At the r2SCAN+rVV10 level, the band of the N-C stretch of CH2 bonded to C and N (mixed with the N-C stretch of CH3 bonded to N; one mode per cell) at the reacting site before the step O-Hf(NEtMe)(OH)2* + H2O → O-Hf(OH)3* + HNEtMe (earlier: Hf(NEtMe)4 binds at O-H and loses NEtMe as HNEtMe, then H2O replaces the grafted group's NEtMe with OH, releasing HNEtMe (twice)) on hydroxylated α-cristobalite SiO2(101) (single silanols, 4.9 OH/nm²) (computational cell 1.6 nm² in area) shows a mean length of the bonds involved in the stretch of 1.457 Å, a Cartesian interatomic force constant along the bond of 18.8 eV/Å² and a portion of the band attributable to the stated motion of 39 %.
According to rev-vdW-DF2, the band of the antisymmetric Hf-N stretch of NH2 bonded to Hf (mixed with the rock of NH2 bonded to Hf; the lower in wavenumber of 2 such; one mode per cell) at the reacting site after the step N-H* + N-Hf(NH2)3* → (N)2Hf(NH2)2* + NH3 (earlier: HfCl4 binds at N-H and loses Cl as HCl, then NH3 replaces the grafted group's Cl with NH2, releasing HCl (three times)) on β-Si3N4(0001) with 6.0 NH2/nm² and 6.0 NH/nm² (computational cell 1.5 nm² in area) (remark: the product may have lower forms) has a mean length of the bonds involved in the stretch of 2.108 Å.